Calculated properties

hexagonal Zr5Pb3Sb (space group P63/mcm) by r²SCAN -> Zr–Sb nearest-neighbor distance 2.90 Å, Zr–Pb nearest-neighbor distance 2.98 Å, distance between nearest zirconium atoms 3.03 Å
monoclinic KNa3TcO5 (space group C2/m) by r²SCAN -> Tc–O nearest-neighbor distance 1.77 Å, Na–O nearest-neighbor distance 2.24 Å, K–O nearest-neighbor distance 2.80 Å
hexagonal MgHf2Al3 (space group P63/mmc) by r²SCAN -> distance between nearest aluminum atoms 2.58 Å, Mg–Al nearest-neighbor distance 2.70 Å, Hf–Al nearest-neighbor distance 3.11 Å
tetragonal Ca2NiRh4As3 (space group P-4m2) by r²SCAN -> Rh–As nearest-neighbor distance 2.38 Å, Ni–Rh nearest-neighbor distance 2.43 Å, Ca–Rh nearest-neighbor distance 3.15 Å
rhombohedral YScS2 (space group R-3m) by r²SCAN -> Sc–S nearest-neighbor distance 2.63 Å, Y–S nearest-neighbor distance 2.75 Å
cubic HfCoRhZn (space group F-43m) by r²SCAN -> Co–Zn nearest-neighbor distance 2.65 Å, Hf–Co nearest-neighbor distance 2.65 Å, Rh–Zn nearest-neighbor distance 2.65 Å
tetragonal ScFeRh4Ga2 (space group P4/mmm) by r²SCAN -> Fe–Rh nearest-neighbor distance 2.59 Å, Rh–Ga nearest-neighbor distance 2.59 Å, Sc–Rh nearest-neighbor distance 2.68 Å
tetragonal CaSc4Ga5 (space group P4/mmm) by r²SCAN -> Sc–Ga nearest-neighbor distance 2.88 Å, Ca–Ga nearest-neighbor distance 3.13 Å
La2SbO (space group P4/nmm) by r2SCAN+rVV10 -> La–O nearest-neighbor distance 2.40 Å, La–Sb nearest-neighbor distance 3.35 Å
hexagonal Zr6SiTe2 (space group P-62m) by r²SCAN -> Zr–Si nearest-neighbor distance 2.68 Å, Zr–Te nearest-neighbor distance 2.93 Å
monoclinic Tl2Sr2USe6 (space group C2/m) by r2SCAN+rVV10 -> U–Se nearest-neighbor distance 2.70 Å, Sr–Se nearest-neighbor distance 3.08 Å, Tl–Se nearest-neighbor distance 3.17 Å
orthorhombic VFeSi (space group Pnma) by r²SCAN -> Fe–Si nearest-neighbor distance 2.30 Å, V–Si nearest-neighbor distance 2.48 Å
hexagonal Cs6TaP4 (space group P63mc) by r2SCAN+rVV10 -> Ta–P nearest-neighbor distance 2.38 Å, Cs–P nearest-neighbor distance 3.51 Å
hexagonal Sr2Ge (space group P63/mmc) by r²SCAN -> Sr–Ge nearest-neighbor distance 3.13 Å, distance between nearest strontium atoms 3.66 Å
triclinic ZnNiP2O7 (space group P-1) by r2SCAN+U -> P–O nearest-neighbor distance 1.50 Å, Ni–O nearest-neighbor distance 1.98 Å, Zn–O nearest-neighbor distance 2.00 Å
triclinic Bi2V3(PO4)6 (space group P1) by r2SCAN+U -> P–O nearest-neighbor distance 1.49 Å, V–O nearest-neighbor distance 1.76 Å, Bi–O nearest-neighbor distance 2.12 Å